{"compound": "4H-SiC", "system": "Y_Si, 4H polytype, charge 0, spin 1/2, on the quasi-cubic site of Si, about Cs symmetry, nucleus: C with 4 Si at 1.91 to 1.95 Å and 1 Y at 2.91 Å, 3.2 Å from the atom with the most spin", "method": "PBEsol on HSE06 geometries", "isotropic ¹³C hyperfine coupling constant [MHz]": 0.28, "b(¹³C) (where A∥ = a + 2b) [MHz]": 3.46, "local spin population from Voronoi analysis [electrons]": 0.033}
{"compound": "C", "space_group": "Fd-3m", "system": "Al_C, charge +1, spin 1, about C3v symmetry, nucleus: C with 3 C at 1.49 to 1.50 Å and 1 Al at 1.81 Å, with the most spin, mean of 3 alike", "method": "HSE06", "remark": "probably depends on the cell's size", "isotropic ¹³C hyperfine coupling constant [MHz]": 14.5, "b(¹³C) (where A∥ = a + 2b) [MHz]": 15.3, "local spin population from Voronoi analysis [electrons]": 0.246, "s contribution to the site's PAW-sphere spin magnetisation [electrons]": 0.009, "p-projected spin magnetization within the atom's PAW sphere [electrons]": 0.167}